Simulation summary

thermal ALD of W on W(110) from W((CH3)3CN)2(N(CH3)2)2, then O2, then NH3, doses: 10 Pa for 2 s then 100 Pa for 10 s then 100 Pa for 10 s, with 5 s purges by a mean-field microkinetic model on RPBE//rev-vdW-DF2 (worse than guessing on published processes) (remark: this model missed its lab check; the model has no sink for the precursor's carbon, so any that stays limits growth; saturation is unsure, as dense layers rebuild the surface; no growth of W, with solid W17O47 favoured; that may be false, as this functional puts deposition too far uphill) -> net per-cycle W growth at 400 °C 0.00 atoms/nm²
sapphire (Al2O3), C at the O position (CO), total magnetization (μB): 0 for q = +6, 1 for q = +5, metastable minimum for q = +6 by HSE (remark: it has rearranged away from the named sites; one charge is never the lowest (negative U); the same atoms are lower as another defect; an unsure charge correction; the carrier changes its orbital on the way; such barriers missed their lab check, and real ones can be far lower) -> Marcus electron-capture barrier, q = +6 2.20 eV, hole capture barrier E_b (classical, CCD, initial charge state q = +5) 0.23 eV, hole capture barrier from Marcus theory (initial charge state +5) 0.20 eV
interfacial diffusion of In at the Rh(111)/α-quartz SiO2(0001) coincidence interface with O termination, 13:4 surface unit cells, twist angle 13.9°, in-plane strain in SiO2 of -1.5% and -1.5% by r²SCAN (remark: this method missed its lab check; an idealized interface; metastable, as the host can rebuild around the defect; may depend on the cell's width) -> In interstitial(cy) migration barrier along [-101] 1.53 eV, In interstitial(cy) migration barrier along [1-21] 1.53 eV
amorphous oxide of Ga and Zn in the atomic ratio 1:2, Ga atom (neighbours O at 1.84, 1.86 and 1.91 Å; H at 1.58 Å; nearest metal Zn at 2.96 Å; 1.58 Å from the defect) at an O vacancy holding one H (charge +1; as H on metal; the missing O was bonded to 1 Ga and 3 Zn; nearest metals Ga at 1.7 Å, Zn at 2.2 Å, Zn at 2.3 Å, Zn at 2.6 Å and Zn at 3.4 Å) by HSE06 ΔSCF on r2SCAN geometries (remark: not checked against measurements; a learned potential made the glass; without the cell's charged background, about 0.2 eV higher per unit of positive charge) -> XPS chemical shift ΔE_b of the Ga 2p level relative to its mean in the defect-free film 0.03 eV